Calculated properties

Q: What does r2SCAN-D4//ωB97X-D3(BJ) give for gas-phase protolytic ligand exchange between TiF4 and CH3CH(CH3)OH forming Ti(CH3CH(CH3)O)F3 and HF (remark: the same calculation in ωB97M-V missed its lab check on activation energies; the saddle lies below the separated products)?
A: The activation enthalpy at 298 K relative to the separated reactants on the singlet surface is 1.7 kJ mol⁻¹.